## Nd2Ru2Al2C (space group C2/m)
PET-OMat-S (machine-learned potential) results
bulk modulus B0: 92 GPa

## CsFe2Bi2 (space group I4/mmm)
DFT (PBEsol) results
bulk modulus B0: 46 GPa